corundum (aluminum(III) oxide), Be on the Al site, charge -1, Be relaxed off the site
functional: r2SCAN + T-matrix
remark: not checked against measurements; the defect's scattering is probably a little low; a charged defect's resonance can depend on the cell's size
lowest frequency of resonant phonon scattering, identified from phase shifts, sharp or broad: 6.9 THz

β-Si3N4 (space group P63/m), interstitial Mg, charge +2
functional: PBEsol (partly with r2SCAN force constants) + T-matrix
remark: not checked against measurements; the defect's scattering is probably a little low; a charged defect's resonance can depend on the cell's size; this method makes the pure crystal's conductivity far too high; rough, as an atom is too loosely held to be harmonic
lowest frequency of resonant phonon scattering, identified from phase shifts, sharp or broad: 2.9 THz

MgO (space group Fm-3m), As on Mg's site, charge +3
functional: PBEsol (partly with r2SCAN force constants) + T-matrix
remark: not checked against measurements; the defect's scattering is probably a little low; a charged defect's resonance can depend on the cell's size
lowest frequency of resonant phonon scattering, identified from phase shifts, sharp or broad: 10 THz

diamond-cubic germanium, Mn at a substitutional site, neutral, 3 unpaired electrons
functional: HSE06 (partly with r2SCAN force constants) + T-matrix
remark: not checked against measurements; leaves out scattering by the defect's spin or reorientation; from a small supercell, whose images affect the defect strongly
lowest frequency of resonant phonon scattering, identified from phase shifts, sharp or broad: 1.7 THz

cubic boron nitride, Ge on the B site, charge +1
functional: r2SCAN + T-matrix
remark: not checked against measurements; the defect's scattering is probably a little low; a charged defect's resonance can depend on the cell's size
lowest frequency of resonant phonon scattering, identified from phase shifts, sharp or broad: 7.9 THz

zinc-blende ZnSe, Al on the Zn site, charge +1
functional: PBEsol (partly with r2SCAN force constants) + T-matrix
remark: not checked against measurements; the defect's scattering is probably a little low; a charged defect's resonance can depend on the cell's size
lowest frequency of resonant phonon scattering, identified from phase shifts, sharp or broad: 2.8 THz

3C-carborundum (space group #216), Ge on the C site, charge +2, 2 unpaired electrons
functional: r2SCAN + T-matrix
remark: not checked against measurements; the defect's scattering is probably a little low; a charged defect's resonance can depend on the cell's size; leaves out scattering by the defect's spin or reorientation; rough, as its electronic state depends on the k-points
lowest frequency of resonant phonon scattering, identified from phase shifts, sharp or broad: 4.7 THz

zinc-blende Ge₀.₅Si₀.₅, Pt on the Si site, ordered model, neutral
functional: r2SCAN + T-matrix
remark: not checked against measurements; rough, as its electronic state depends on the k-points; the real, disordered material conducts heat much less well; rough, as an atom is too loosely held to be harmonic
lowest frequency of resonant phonon scattering, identified from phase shifts, sharp or broad: 0.43 THz

wurtzite GaN (space group P63mc), interstitial Mg, charge +2
functional: r2SCAN + T-matrix
remark: not checked against measurements; the defect's scattering is probably a little low; a charged defect's resonance can depend on the cell's size
lowest frequency of resonant phonon scattering, identified from phase shifts, sharp or broad: 4.0 THz

cubic BAs (space group F-43m), interstitial Si, charge +2
functional: HSE06 (partly with r2SCAN force constants) + T-matrix
remark: not checked against measurements; from a small supercell, whose images affect the defect strongly
lowest frequency of resonant phonon scattering, identified from phase shifts, sharp or broad: 5.2 THz

zinc-blende gallium monoarsenide (space group #216), Ca on the Ga site, charge -1
functional: r2SCAN + T-matrix
remark: not checked against measurements; the defect's scattering is probably a little low; a charged defect's resonance can depend on the cell's size
lowest frequency of resonant phonon scattering, identified from phase shifts, sharp or broad: 1.4 THz

diamond cubic elemental silicon, Zn interstitial, neutral
functional: PBEsol (partly with r2SCAN force constants) + T-matrix
remark: not checked against measurements; from a small supercell, whose images affect the defect strongly
lowest frequency of resonant phonon scattering, identified from phase shifts, sharp or broad: 2.6 THz

C (space group Fd-3m), V on C's site, charge -1, 2 unpaired electrons
functional: PBEsol (partly with r2SCAN force constants) + T-matrix
remark: not checked against measurements; leaves out scattering by the defect's spin or reorientation; from a small supercell, whose images affect the defect strongly
lowest frequency of resonant phonon scattering, identified from phase shifts, sharp or broad: 6.5 THz

rutile tin(IV) oxide (space group #136), Se on the O site, neutral, Se relaxed off the site
functional: r2SCAN + T-matrix
remark: not checked against measurements
lowest frequency of resonant phonon scattering, identified from phase shifts, sharp or broad: 2.6 THz

zinc-blende boron monophosphide, Cr interstitial, neutral
functional: r2SCAN + T-matrix
remark: not checked against measurements
lowest frequency of resonant phonon scattering, identified from phase shifts, sharp or broad: 7.3 THz

wurtzite beryllium monoxide (space group #186), Ge on the Be site, charge +2
functional: PBEsol (partly with r2SCAN force constants) + T-matrix
remark: not checked against measurements; the defect's scattering is probably a little low; a charged defect's resonance can depend on the cell's size
lowest frequency of resonant phonon scattering, identified from phase shifts, sharp or broad: 5.0 THz